DFT results

TaW₃(010) slab (space group Immm, no. 71) by r2SCAN meta-GGA => surface energy 3.4 J/m²
Ga₇SbP₈Se₃₂ (space group I222, no. 23) by optB86b-vdW => volume 28 Å³ per atom
YbV₄O₈ (space group P2₁/c, no. 14) by HSE06 hybrid DFT => calculated band gap 0.8 eV
Ba₈Ca₇CdMo₈F₅₆ (space group P1, no. 1) by r²SCAN+U (remark: the magnetic order is undecided) => net magnetic moment 0.3 μB per atom
Zn₂AuBS₄ (space group I-42m, no. 121) by HSE06 hybrid DFT => net magnetic moment 0.0 μB per atom
stannite Cu₂HgSnS₄ by r²SCAN+rVV10 => density 5.67 g/cm³, energy above competing phases 10 meV/atom, cohesive energy 3.48 eV/atom [measured: density 5.66 g/cm³ (tetragonal, from X-ray cell)]
Pb5Bi2S8 (space group C2/m) by r2SCAN meta-GGA => net magnetic moment 0.0 μB per atom
ZrCuSn (space group Pnma), (101) surface by r2SCAN meta-GGA => surface energy 1.4 J/m²
PbMgF₄ (space group Cmc2₁, no. 36) by r²SCAN+rVV10 => shear modulus 29 GPa, Young's modulus 78 GPa
Mn₈CoNi₉Al₁₈(11-1) slab (space group C2/m, no. 12) by r2SCAN meta-GGA => work function 4.7 eV
Zn₇RuO₂(O₂)₇ (space group P1, no. 1) by r2SCAN meta-GGA => density 5.77 g/cm³, cohesive energy 3.44 eV/atom
Ho₂Hg₃Pb₃ (space group Pmmm, no. 47) by r2SCAN meta-GGA => formation energy -0.4 eV per atom